| crystal | symmetry | method | remark | result |
|---|---|---|---|---|
| Ru₂AuGa₄ | I4/mmm | rev-vdW-DF2 | - | N(E) within ~0.2 eV of E_F 0.516 states/eV per atom |
| AuAl | Pnma | PET-OMat-S (machine-learned potential) | - | lowest zone-centre optic mode frequency (negative when imaginary) 49.20 1/cm |
| SbSe₂S₃F | P1 | r2SCAN+D3(BJ) | without LO-TO splitting | ω_max(Γ) 457 1/cm |
| Ca₂HgO₃ | R3̄m | DFT (r2SCAN) | - | atomic volume 16.0 Å^3/atom |